- reaction TaCl5(g) + 9/2 SiH4(g) → TaSi2(s) + 5/2 SiCl2(g) + 9 H2(g): r2SCAN+rVV10//rev-vdW-DF2 (remark: this method missed its lab check, putting depositions too far uphill) ZPE-uncorrected reaction energy (electronic energies only) 2.57 eV, reaction free energy ΔG(T = 200 °C, p_i = 1 bar for each gas) -1.20 eV, reaction free energy ΔG(T = 300 °C, p_i = 1 bar for each gas) -1.91 eV, reaction free energy ΔG(T = 400 °C, p_i = 1 bar for each gas) -2.63 eV
- the reaction Ru(C2H5)Cp(CO)2(g) + (CH3)3CNH2(g) → Ru(s) + 5 C2H4(g) + HCN(g) + 2 CO(g): rev-vdW-DF2 (remark: this method missed its lab check, putting depositions too far uphill) ZPE-uncorrected reaction energy (electronic energies only) 6.69 eV, reaction free energy ΔG(T = 200 °C, p_i = 1 bar for each gas) 1.61 eV, reaction free energy ΔG(T = 300 °C, p_i = 1 bar for each gas) 0.67 eV, reaction free energy ΔG(T = 400 °C, p_i = 1 bar for each gas) -0.26 eV
- reaction Mo(PhEt)2(g) + 1/4 (CH3)3CNH2(g) → Mo(s) + 11/2 CH3CCH(g) + 1/4 CH3CN(g), PhEt: ethylbenzene: rev-vdW-DF2 (remark: this method missed its lab check, putting depositions too far uphill) ZPE-uncorrected reaction energy (electronic energies only) 10.44 eV, reaction free energy ΔG(T = 200 °C, p_i = 1 bar for each gas) 5.72 eV, reaction free energy ΔG(T = 300 °C, p_i = 1 bar for each gas) 4.84 eV, reaction free energy ΔG(T = 400 °C, p_i = 1 bar for each gas) 3.97 eV
- reaction IrF6(g) + 3/2 Al(CH3)3(g) → IrAl(s) + 1/2 AlF3(g) + 9/2 CH3F(g), per IrF6 consumed: r2SCAN+rVV10//rev-vdW-DF2 (remark: this method missed its lab check, putting depositions too far uphill) ZPE-uncorrected reaction energy (electronic energies only) -7.70 eV, reaction free energy ΔG(T = 200 °C, p_i = 1 bar for each gas) -8.84 eV, reaction free energy ΔG(T = 300 °C, p_i = 1 bar for each gas) -9.10 eV, reaction free energy ΔG(T = 400 °C, p_i = 1 bar for each gas) -9.34 eV